Computed values

Task: estimate the r2SCAN+rVV10 result for the band of the torsion of OH bonded to Hf (one mode per cell) at the reacting site after the step Hf-O-H* + TiCl4 → Hf-O-TiCl3* + HCl (earlier: HfCl4 binds at O-H and loses Cl as HCl, then H2O replaces the grafted group's Cl with OH, releasing HCl (three times)) on α-cristobalite SiO2(101) with 4.9 single silanols per nm² (1.6 nm² cell) (remark: such values missed their lab check in r2SCAN+rVV10; the product may have lower forms; less sure, as it couples to atoms that were held).
Answer: harmonic vibrational wavenumber ν̃ 333 cm⁻¹